First-principles data

α-cristobalite SiO2(101) with 4.9 single silanols per nm², band of the O-H stretch of weakly hydrogen-bonded OH bonded to Si (the higher in wavenumber of 2 such; 2 modes per cell) at the reacting site before the step O-SiMe3* + MoO2Cl2 → O-MoO2Cl* + SiMe3Cl (earlier: SiMe3(NMe2) binds at O-H and loses NMe2 as HNMe2), 1.6 nm² cell; r2SCAN+rVV10; average interatomic distance in the bonds that stretch: 0.965 Å; Cartesian harmonic force constant k coupling the two atoms along their bond: 48.6 eV/Å²; H-bond contact distance between H and O: 2.42 Å
a-InGaZnO4 with 6.9 surface OH sites per nm², band of the Hf-O stretch of OH bonded to Hf and In (mixed with the In-O stretch of OH bonded to Hf and In; one mode per cell) at the reacting site after the step O-HfCl3* + H2O → O-HfCl2(OH)* + HCl (earlier: HfCl4 binds at O-H and loses Cl as HCl), 1.2 nm² cell; DFT-PBEsol (remark: one small patch, and a learned potential made the glass; other bonds also changed, which the equation doesn't show; the product may have lower forms); average interatomic distance in the bonds that stretch: 2.163 Å
Mo(110) covered by half a monolayer of O in 3-fold hollow sites with (2×1) periodicity, band of the symmetric C-H stretch of CH3 bonded to N (one mode per cell) at the reacting site after the step SiMe3(NMe2) → SiMe3* + NMe2*, 1.1 nm² cell; r2SCAN+rVV10 (remark: the product may have lower forms); average interatomic distance in the bonds that stretch: 1.095 Å; Cartesian harmonic force constant k coupling the two atoms along their bond: 28.8 eV/Å²
NH2/NH-terminated β-Si3N4(0001) (6.0 NH2 nm⁻², 6.0 NH nm⁻²), band of the antisymmetric Si-N stretch of NH bonded to two Si (the lower in wavenumber of 2 such; one mode per cell) at the reacting site after the step N-H* + Si(nPr)Cl3 → N-Si(nPr)Cl2* + HCl, 1.5 nm² cell; DFT-PBEsol (remark: the product may have lower forms); average interatomic distance in the bonds that stretch: 1.721 Å
bare Ir(111) surface, band of the Ru-O stretch of O bonded to Ru (one mode per cell) at the reacting site after the step RuO4 → RuO3* + O*, 1.0 nm² cell; DFT-PBEsol (remark: the product may have lower forms); average interatomic distance in the bonds that stretch: 1.673 Å
OH-functionalized Si(111) surface with one group bonded to each top-layer Si, band of the antisymmetric Si-O stretch of O bonded to two Si (one mode per cell) at the reacting site after the step O-H* + SiMe3(NMe2) → O-SiMe3* + HNMe2, 1.2 nm² cell; rev-vdW-DF2 (remark: an idealized termination; the product may have lower forms); average interatomic distance in the bonds that stretch: 1.654 Å
a-HfO2 with 6.7 surface OH sites per nm², band of the O-H stretch of OH bonded to two Hf (the higher in wavenumber of 2 such; one mode per cell) at the reacting site after the step O-HfCl3* + H2O → O-HfCl2(OH)* + HCl (earlier: HfCl4 binds at O-H and loses Cl as HCl), 1.2 nm² cell; rev-vdW-DF2 (remark: one small patch, and a learned potential made the glass; the product may have lower forms); average interatomic distance in the bonds that stretch: 0.970 Å
bare Ru(0001) surface, band of the antisymmetric C-H stretch of CH2 bonded to C and Zn (mixed with the antisymmetric C-H stretch of CH3 bonded to C; one mode per cell) at the reacting site after the step ZnEt2 → ZnEt* + Et*, 1.0 nm² cell; r2SCAN+rVV10 (remark: the product may have lower forms); average interatomic distance in the bonds that stretch: 1.096 Å; Cartesian harmonic force constant k coupling the two atoms along their bond: 29.4 eV/Å²; portion of the band attributable to the stated motion: 62 %
bare Co(0001) surface, band of the C-H stretch of CH bonded to two C (2 modes per cell) at the reacting site after the step aniline → NHPh* + H* (aniline dissociates at a bond to H), 0.8 nm² cell; DFT-PBEsol (remark: the product may have lower forms); average interatomic distance in the bonds that stretch: 1.109 Å
GaN(10-10) with all Ga on-top sites singly occupied by NH2 and all N on-top sites by H, band of the Ga-N stretch of NH2 bonded to Ga (4 modes per cell) at the reacting site before the step N-H* + HfCl4 → N-HfCl3* + HCl, 1.0 nm² cell; r2SCAN+rVV10; average interatomic distance in the bonds that stretch: 1.892 Å; Cartesian harmonic force constant k coupling the two atoms along their bond: 13.5 eV/Å²
pristine Ge(001)(2×1), band of the Ge-H stretch of GeH bonded to three Ge (one mode per cell) at the reacting site after the step PH3(g) → PH2* + H* (at the two atoms of one dimer (bare Ge and bare Ge)), 2.6 nm² cell; r2SCAN+rVV10 (remark: the product may have lower forms); average interatomic distance in the bonds that stretch: 1.542 Å; Cartesian harmonic force constant k coupling the two atoms along their bond: 15.0 eV/Å²
bare α-Al2O3(0001), band of the C-H stretch of CH3 bonded to Si (the lower in wavenumber of 2 such; one mode per cell) at the reacting site after the step SiMe3Cl → SiMe3* + Cl*, 1.4 nm² cell; DFT-PBEsol (remark: other bonds also changed, which the equation doesn't show; the product may have lower forms); average interatomic distance in the bonds that stretch: 1.123 Å